1. P on Si's site near the interface of SiO2 on Si0.75Ge0.25(001) strained to Si, 3.5 Å into the Si0.75Ge0.25 from interface 1: HISS (remark: one site in one model; shallow levels aren't counted) defect charge q stable over the whole Si$_{0.75}$Ge$_{0.25}$ bandgap 1 e